Computed values

| formula | space group | system | theory | result |
|---|---|---|---|---|
| RhAuCd4 | P4/mmm | - | PET-MAD-S 1.6 (machine-learned potential) | volume per atom 22 Å3/atom |
| Ba2PtCuBi2 | P-6m2 | - | DFT-PBEsol | E_f -0.6 eV/atom |
| SrLi2O2 | I41/amd | - | DFT-r2SCAN | mh* (harmonic average over directions) 1.697 m_0 |
| E-phase TiNiSi | - | - | DFT-HSE06 | calculated bandgap energy 0.0 eV |
| 1T-MnSe2 | P-3m1 | - | LDA (VWN) | calculated bandgap energy 0.0 eV |
| Pb4Cd2Se3S3 | Pmmn | superlattice, 2/2 stacking | DFT-PBEsol | volume per atom 25 Å3/atom |
| Li2Nb2FeRuPb2 | P-4m2 | superlattice, 1/1 stacking | SevenNet-0+D3(BJ) (machine-learned potential) | bulk modulus K 141 GPa |
| Pb2CdSe3 | Immm | - | PET-OMAD-S (machine-learned potential) | Debye temperature derived from elastic moduli 179.1 K |